polar orthorhombic (Pca21) HfO₂ with Y on 12.5% of the cation sites and compensating vacancies on 3.12% of the O sites, with the dopants filling adjacent cation planes in turn, normal to the polar phase's b axis, no external stress, supercell composition Hf₂₈Y₄O₆₂
functional: GGA-PBEsol
a: 5.227 Å
b-axis lattice parameter: 5.066 Å
cell length c: 5.087 Å

polar orthorhombic (Pca21) ZrO2 with Sc on 12.5% of the cation sites and Mo on 6.25% of the cation sites, stress-free, one quasi-random Zr26Sc4Mo2O64 cell
functional: HSE
remark: not checked against measurements
a: 5.304 Å
b-axis lattice parameter: 5.048 Å
cell length c: 5.079 Å

zb-BeO:Mg with Mg on 41.7% of cation sites, zero stress, one Be₂₈Mg₂₀O₄₈ special quasirandom structure (SQS)
functional: GGA-PBEsol
remark: not checked against measurements
a: 4.120 Å

NbSi2 (space group P6222), C40 structure
functional: r²SCAN
lattice constant a: 4.795 Å
cell length c: 6.580 Å
experimental value: a = 4.79, c = 6.583 Å (hexagonal, powder, X-ray diffraction)

layered hexagonal Al₀.₆₇Sc₀.₃₃N (layers constrained to be planar) co-doped with 2.08% Hf on the cation sublattice and 2.08% C on the anion sublattice, zero stress, one Al₃₁Sc₁₆HfCN₄₇ special quasirandom structure (SQS)
functional: GGA-PBEsol
remark: not checked against measurements
a: 3.446 Å
cell length c: 4.289 Å

oxygen-deficient Al-doped rutile TiO₂ (2 Ti-site Al and 1 O vacancy in 8 f.u.), lowest-energy configuration found, (101) film strained 50% of the way to the MoO₂ lattice, space group P1, ideal rutile axes
functional: LDA
remark: not checked against measurements; the film keeps a shear from its dopants' order
lattice constant a: 4.529 Å
unit cell parameter b: 4.660 Å
unit-cell dimension c: 2.907 Å

rock-salt MgO with 2 Ti for Mg and 2 Mg vacancies in 16 formula units, lowest arrangement found, stress-free, space group C2/m, pseudocubic axes a ≤ b ≤ c
functional: LDA
remark: not checked against measurements
lattice constant a: 4.149 Å
unit cell parameter b: 4.150 Å
unit-cell dimension c: 4.205 Å
cell volume per formula unit: 18.10 Å^3
greatest deviation of any interaxial angle from 90°: 0.8 °

(Mg, Si) co-doped layered hexagonal GaN with 16.7% Mg and 16.7% Si on the cation sites, layers held flat, pinned to the wurtzite polymorph's (0001) surface mesh, biaxial in-plane strain of -2%, cation disorder from a single Ga₃₂Mg₈Si₈N₄₈ SQS
functional: LDA
remark: not checked against measurements
a: 3.080 Å
cell length c: 5.227 Å

h-BN-like GaN with 33.3% Lu substitution on the cation sublattice, layers constrained to be planar, pinned to the wurtzite polymorph's (0001) surface mesh, biaxial in-plane strain of 0%, cation disorder from a single Ga₃₂Lu₁₆N₄₈ SQS
functional: LDA
remark: not checked against measurements
a: 3.327 Å
cell length c: 4.936 Å

Hf₀.₅Zr₀.₅O₂ (polar orthorhombic, No. 29) doped with Mg and Nb on 6.25% and 12.5% of the cation sites respectively, zero stress, one Hf₁₃Zr₁₃Nb₄Mg₂O₆₄ special quasirandom structure (SQS)
functional: LDA
remark: not checked against measurements
a: 5.182 Å
b-axis lattice parameter: 4.966 Å
cell length c: 4.996 Å

AlN:Mg (layered hexagonal, planarity enforced, Mg = 12.5% of cations, compensating V_N = 4.17% of N sites), zero stress, one Al₄₂Mg₆N₄₆ special quasirandom structure (SQS)
functional: r²SCAN
remark: not checked against measurements
a: 3.337 Å
cell length c: 4.156 Å

h-BN-like ZnS with 50% Mg substitution on the cation sublattice, layers constrained to be planar, zero stress, one Zn₂₄Mg₂₄S₄₈ special quasirandom structure (SQS)
functional: r2SCAN+rVV10
remark: not checked against measurements
a: 4.116 Å
cell length c: 5.477 Å